Formula; Space group; System; Method; Remark; Result; expt.
AuMoZr₂; P4/mmm; neutral molybdenum vacancy, 32-atom cell; HSEsol; -; density of states N(E) averaged over approximately EF ± 0.4 eV 0.622 states/eV per atom; -
Zn₂CdS₃; Imm2; (100) slab, 3.9 Å film; rev-vdW-DF2; -; calculated bandgap energy 2.47 eV; -
GaTi₂Ge₃; Amm2; neutral titanium vacancy (site 1 of 2), 54-atom cell, from the pure elements; r²SCAN+SOC; doubtful: it includes the strain energy of another functional's geometry; formation enthalpy 2.86 eV; -
silica (SiO₂); P2₁/c; (001) slab, 12.3 Å film; optB86b-vdW; -; VBM depth below vacuum 8.43 eV; SiO2 (amorphous): ionisation energy = 9.4 eV
TlNaO₂; I4₁/amd; (101) slab, 8.5 Å film; GAM; doubtful: it includes the strain energy of another functional's geometry; E_surf 0.46 J/m2; -
NiRh₂MgN; P4/mmm; neutral nitrogen vacancy, 30-atom cell; r²SCAN+rVV10; -; density of states N(E) averaged over approximately EF ± 0.4 eV 0.709 states/eV per atom; -
CaO3; Aea2; -; MACE-MPA-0+D3(BJ) (machine-learned potential); -; V/N 12.3 A^3/atom; -
Ga₂PdRhLa; P4/nmm; (100) slab, 6.5 Å film; r²SCAN+SOC; -; vacuum work function 3.81 eV; -
Hf₂S₃; C2/m; (010) slab, 5.3 Å film; HSE03; -; vacuum work function 4.30 eV; -
CsSiP₂O₇F; P2₁; germanium at the phosphorus position (site 2 of 2), 1 in 8; DD-RSH-CAM; -; "calculated energy gap between occupied and unoccupied states 6.552 eV; net spin magnetization integrated over the cell 1 μB; largest local spin magnetic moment μ_spin 0.829 μB"; -
β′-Mg₉Si₅; -; iridium at the silicon position (site 1 of 3), 1 in 10; PBEsol+SOC; -; density of states N(E) averaged over approximately EF ± 0.4 eV 0.296 states/eV per atom; -
PtGeS₂Se; C2/m; -; r²SCAN+rVV10; -; "length of lattice vector a 14.47 angstrom; lattice constant b 3.525 angstrom; length of lattice vector c 9.415 angstrom"; -
ordered Cd₀.₅Hg₀.₅S; R3̄m; (101̄0) slab, 5.9 Å film; PBEsol; -; calculated bandgap energy 0.25 eV; -
ordered Sc₀.₂Al₀.₈N; I4̄m2; neutral scandium vacancy, 50-atom cell, from the pure elements; PBEsol; -; formation enthalpy 8.93 eV; -
GaRu₄Nb₃; R3̄m; neutral niobium-on-gallium antisite, 32-atom cell, from the pure elements; PET-OMat-S (machine-learned potential); -; formation enthalpy 1.04 eV; -
Al₃CuPt₄; Fmmm; -; r²SCAN; -; V/N 14.0 A^3/atom; -